According to r²SCAN+rVV10, tetragonal Sr2Y3O3N2 [I4/mmm, No. 139] has a volume per atom of 15.2 A^3/atom.
At the r²SCAN+rVV10 level, a (211)-oriented surface of cubic BaSrPdTiO6 [F-43m, No. 216] (remark: may be polar) shows a surface energy of 1.61 J/m^2.
At the hybrid DFT (HSE06) level, triclinic Cs16K2Ti4O17 [P-1, No. 2] shows a calculated smallest direct band-gap energy Eg,dir of 2.25 eV.
At the r²SCAN+rVV10 level, monoclinic RbY4TaO9 [P21/m, No. 11] shows a magnetization M of 0.00 μ_B/atom.
According to DFT (r2SCAN), cubic Mg6Ni16As7 [Fm-3m, No. 225] has a calculated bandgap energy of 0.00 eV.
At the DFT (r2SCAN) level, rhombohedral Y3Bi(CN2)6 [R3, No. 146] shows a crystallographic density Dx of 3.25 g/cm3, a formation energy ΔEcp relative to the most competing phases of 65 meV per atom and a cohesive energy of the solid of 5.99 eV per atom.
According to hybrid DFT (HSE06), Fe2VAl [P-3m1] has a calculated bandgap energy of 0.44 eV.
At the the learned potential PET-MAD (at PBEsol's structures) level, LuHf2Ta4N8 [P2/m] shows a MLIP formation energy of -1.503 eV per atom, a signed distance above the hull of other stoichiometries by a machine-learned interatomic potential of 98 meV per atom and a P_MLIP (DFT cell) of 3.5 GPa.
As measured, BeSe (F-43m) has a density of 4.315 g/cm³ (sphalerite) and a cohesive energy of 725 kJ/mol (heats of formation). According to r²SCAN+rVV10, B3 BeSe has a crystallographic density Dx of 4.28 g/cm3, a formation energy ΔEcp relative to the most competing phases of -943 meV per atom and a cohesive energy of the solid of 4.24 eV per atom.
According to rev-vdW-DF2, monoclinic Ge3As2Te6 [Cm, No. 8] has a barrier height for layer gliding of 13.37 meV Å⁻².
According to DFT (r2SCAN), tetragonal MgGa2SnN4 [I-4, No. 82] has a formation enthalpy of -0.54 eV per atom.
According to DFT (r2SCAN), monoclinic Mg2S2Cl3 [C2, No. 5] has a STH binding energy of 1.02 eV and a STH level depth of 1.64 eV.
At the hybrid DFT (HSE06) level, orthorhombic Sr2BeMnO5 [Imma, No. 74] shows a calculated smallest direct band-gap energy Eg,dir of 1.87 eV.
According to DFT (r2SCAN), LuAuO2 [R-3m] has a volume per atom of 15.6 A^3/atom.
At the DFT (r2SCAN) level, rhombohedral Y12ScMg45 [R3m, No. 160] shows a modulus of elasticity in shear of 25 GPa and an elastic modulus of 63 GPa.
According to DFT (r2SCAN), tetragonal Pb2HfO4 [P42/mbc, No. 135] has a Wulff-averaged surface energy of 0.47 J/m^2, a surface area fraction of the dominant form on the equilibrium crystal shape of 49 %, a flatness of the equilibrium crystal shape of 1, a particle elongation (Gibbs–Wulff construction) of 2.54, a Wulff crystal sphericity of 0.84 and a formation energy of a 5 nm nanoparticle of -2.251 eV per atom.